Calculated properties

Calculations on a neutral O interstitial in Ta2W2VC5 [I4/mmm] (50-atom cell) with PBEsol yield a density of states within about 0.4 eV of the Fermi energy of 0.447 states/eV per atom.